Formula & Space group & Theory & Result \\
\hline
K2MgSnS4 & I-42m, #121 & TM & hole conductivity effective mass (directional harmonic mean) 1.044 m_0 \\
Mg5HgO6 & C2/m, #12 & DFT-PBEsol & hole conductivity effective mass (directional harmonic mean) 1.147 m_0; Voigt–Reuss–Hill shear modulus 79.78 GPa; polycrystalline Young's modulus (Hill) 203.2 GPa; Poisson's ratio (Voigt–Reuss–Hill average) 0.274; longitudinal sound speed in the polycrystalline material 6.748 km/s \\